Simulation summary

- Cs16K2Ti4O17 (No. 2): DFT-r2SCAN crystal density 4.47 g/cm³, E_compound − E_competing phases 18 meV per atom, cohesive energy 4.16 eV atom⁻¹
- Li5AuO4 (No. 12): PBE0 ΔE_f -1.56 eV atom⁻¹
- BaMg2Ga2N4 (No. 83): an estimate of Ce³⁺'s light (r2SCAN+U ΔSCF and a learned potential's force constants) estimated Ce³⁺ Stokes shift 0.08 eV, estimated spectral width of each of the two luminescence bands of trivalent cerium at 300 K 115 meV
- Zn5Al9 (No. 166): DFT-r2SCAN magnetic moment 0.00 μ_B/atom
- Mg2HfSn3I14 (No. 1), indium on the tin site (InSn): the study of a defect (r2SCAN+rVV10, against HSE06's band edges) dopant formation energy at mid-gap 0.44 eV
- TiW7 (No. 123): DFT-r2SCAN crystal density 17.50 g/cm³, E_compound − E_competing phases 0 meV per atom, cohesive energy 7.62 eV atom⁻¹, DOS at E_F 0.35 per eV per atom
- Cu5Sb4Te5(7 0 1) slab (No. 44): DFT-r2SCAN specific surface energy 0.37 J/m^2
- Fe8Ga(3 3 1) slab (No. 12): DFT-r2SCAN E_vac − E_F 4.09 eV
- Cd5Sn3Ge2N10 (I-4): DFT-r2SCAN magnetic moment 0.00 μ_B/atom
- Cs2C2O4 (P21/c), (010) surface: r2SCAN+rVV10 specific surface energy 0.29 J/m^2
- LiBa3TeF5 (No. 129): DFT-r2SCAN bulk modulus B_0 49 GPa
- Cs3YIr2Te6 (No. 12): DFT-r2SCAN bulk modulus B_0 39 GPa
- TiV2O4(OH)2 (No. 62): r2SCAN+U ΔE_f -2.35 eV atom⁻¹
- Li3Ti3Ta5Ir8Si8(1 0 0) slab (No. 38): DFT-r2SCAN specific surface energy 2.45 J/m^2
- HfTiSb(1 1 6) slab (No. 139): DFT-r2SCAN specific surface energy 1.54 J/m^2
- Ta4HgSe2 (No. 139): r2SCAN+rVV10 ΔE_f -0.45 eV atom⁻¹